## Cu in Fm-3m, Zr-C pair (Zr on Cu's site and interstitial C), 108-site supercell, 2.10 Å apart, sharing 4 host neighbours, C beside 5 Cu
r2SCAN results
change in the relaxation volume on pairing: 1.2 Å³
largest displacement of a host atom: 0.23 Å
Bader charge of Zr: 1.58 e
shortest Zr-Cu distance: 2.59 Å
displacement of Zr off the lattice site: 0.17 Å
Bader charge of C: -1.13 e